According to optB88-vdW//rev-vdW-DF2, H2O2* dissociation to OOH* and H* on the Rh(111) surface at a Cp precoverage of 1.9 nm⁻² (1.57 nm² cell) (remark: the same calculation in rev-vdW-DF2 missed its lab check on clean surfaces' barriers; a reactant or product has no intact minimum; further bonds break past the saddle) has an E_a from the adsorbed reactant of 0.56 eV.
According to RPBE//rev-vdW-DF2, the reaction RuCp2* → Ru(cyclo[CCHCHCHCH])(Cp)* + H* on Ru(10-15) precovered with 11.8 H per nm² (1.69 nm² cell) (remark: an adsorbate's ring lies on the surface, and has nearly left its metal; the reactant is unbound in this method, so this means little) has an E_a from the adsorbed reactant of 0.52 eV.
At the rev-vdW-DF2 level, Ir(CH2CH)(ads) → Ir(ads) + CH2CH(ads) on Ir(100) (remark: this method missed its lab check) shows an E_a from the adsorbed reactant of 0.44 eV.